First-principles data

Crystal, Symmetry, Case, Functional, Remark, Result
antiperovskite MgCo3C, -, "Cu(Mg), 12.5% Cu-doped", PBEsol+DMFT, -, long-time d-shell moment in the paramagnet (maximum over sites) 0.395 Bohr magnetons; largest instantaneous d-electron local moment 1.446 Bohr magnetons
Ti3Ir2CuGaAl2, Amm2, "(010) facet, 18.6 Å thick film", vdW-DF-C09, -, theoretical electronic band gap 0.0 eV
Ag2FeSiS4, Pc, "neutral Ag interstitial, 32-atom cell", GGA-PBEsol, -, largest displacement of a host atom 0.842 Å
Ruddlesden-Popper K3Ni2F7, -, "Cs(K) (9-fold site), 1 out of 6", HSE, not the ground state; doubtful: it includes the strain energy of another functional's geometry, substitution energy 0.5 eV
WRhPtNi, I-4m2, "(100) facet, 7.6 Å thick film", rev-vdW-DF2, doubtful: it includes the strain energy of another functional's geometry, surface energy 3.0 J/m^2
Y2NiZn, P4/mmm, "(110) surface, 4.8 Å film", GGA-PBEsol, -, density of electronic states g(E) within roughly 0.2 eV on either side of the Fermi level 0.937 states/eV per atom
Ti2Ni3, Cmcm, -, HSE, doubtful: it includes the strain energy of another functional's geometry, heat of formation -0.4 eV/atom
Zr5Te4, I4/m, "Ca(Zr) (12-fold site), 1 out of 15", HSE, -, substitution energy 1.5 eV